Task: estimate the WC result for BaSrTi₂O₆ in Fm-3m (remark: doubtful: it includes the strain energy of another functional's geometry).
Answer: total energy with respect to the P4/mmm structure 6.35 meV per atom

Q: What does TPSS give for Pb₂HfTiO₆ in P4mm (remark: doubtful: it includes the strain energy of another functional's geometry)?
A: The total energy with respect to the P4/mmm structure is -28.07 meV per atom.

Q: What does MACE-MPA-0 (machine-learned potential) give for NaBiTi₂O₆ in P4mm (remark: doubtful: it relaxed to a cell whose proportions differ from the given one's by over 8%)?
A: The total energy with respect to the P4/mmm structure is -57.73 meV per atom.

Task: estimate the WC result for CuIn in Pm-3m (remark: doubtful: it includes the strain energy of another functional's geometry).
Answer: total energy with respect to the P4/mmm structure 8.24 meV per atom

Task: estimate the rSCAN result for Pb2ZrTiO6 in R3m (remark: doubtful: it includes the strain energy of another functional's geometry).
Answer: total energy with respect to the P4/mmm structure -42.85 meV per atom

Q: What does MACE-MPA-0 (machine-learned potential) give for Sr₂ZrTiO₆ in Amm2?
A: The total energy with respect to the P4/mmm structure is -1.39 meV per atom.

Q: What does MEAM (force field) give for NiCu in Cmmm?
A: The total energy with respect to the P4/mmm structure is 84.78 meV per atom.

Q: What does DFT-r2SCAN give for L10 NiFe in P4/mmm (started as Cmmm) (remark: doubtful: it includes the strain energy of another functional's geometry)?
A: The total energy with respect to the P4/mmm structure is 0.33 meV per atom.